Computed values

Cu2CdGeSe2S2 (C2) / DFT (r2SCAN) / calculated band-gap energy 0.43 eV
Zr2Pd (I4/mcm) / DFT (r2SCAN) / volumetric mass density 7.93 g/cm^3 / energy relative to competing phases 14 meV atom⁻¹ / crystal binding energy relative to isolated atoms 5.63 eV per atom / DOS at EF 1.04 per eV per atom [lab value: Zr2Pd (amorphous): density = 7.97 g/cm³ (melt-spun metallic glass, nominal composition)]
HfTiO4 (P21212) / a search for hops corrected in HSE06 (with a learned potential, which alone relaxed some or all structures) (remark: here with no correction for the supercell's size) / HSE06 migration energy for vacancy-mediated O diffusion along the most favorable pathway 1.30 eV
CaMgGe3O8 (0001) surface (R-3m) / DFT (r2SCAN) / surface energy 0.87 J m-2
In11W12BO48 (Cmm2) / r2SCAN+U (remark: the magnetic order is undecided) / net magnetization 0.08 μB/atom
LaNi4Pt (221) surface (Cmmm) / DFT (r2SCAN) / work function Φ 3.70 eV
Fe3B2 (201) surface (P4/mbm) / DFT (r2SCAN) / oxygen adsorption energy calculated with the r²SCAN functional -1.13 eV / nitrogen adsorption energy calculated with the r²SCAN functional -1.03 eV / r2SCAN adsorption energy of N relative to that of O 0.102 eV
Ti2NiAl3 (10-10) surface (P63/mmc) / DFT (r2SCAN) / work function Φ 4.05 eV
NaZn2InTe4 (I-42m) / r2SCAN+rVV10 / compression modulus 38 GPa
Sc5Ge3 (P63/mcm) / DFT (PBEsol) / E_f -0.90 eV per atom
Zr4N5 (C2/m), (201) surface / DFT (r2SCAN) / surface energy 1.29 J m-2
Zn2GeS4 (I-42m) / HSE06's gap, shifted by Allen-Heine-Cardona theory (PBEsol) and a learned potential's expansion (of a structure that only it relaxed) / calculated 300 K electronic bandgap 3.32 eV